Computed values

| formula | case | method | remark | log10 uptake rate on W(110) minus log10 uptake rate on Si$_3$N$_4$ at 150 °C | log10 uptake rate on W(110) minus log10 uptake rate on Si$_3$N$_4$ at 250 °C | log10 uptake rate on W(110) minus log10 uptake rate on Si$_3$N$_4$ at 350 °C |
|---|---|---|---|---|---|---|
| bare W(110) surface versus an amorphous Si$_3$N$_4$ surface with 4.3 NH$_2$ per nm² and 4.3 NH per nm² | initial uptake of HfCl4 after the inhibitor p-toluidine (100 Pa; a layer with a one-molecule gap in each cell wherever it stays), under 10 Pa of precursor | transition-state theory on r²SCAN+rVV10 (no better than guessing on published processes) | this method missed its lab check on sticking probabilities; first steps on ideal surfaces, not a film's selectivity; one patch of a glass that a learned potential made; the slab has a lower form; this approach missed its lab check on selectivity; uptake on Si3N4 may be too high; uptake on W(110) may be too high | 0.0 | 0.0 | 0.0 |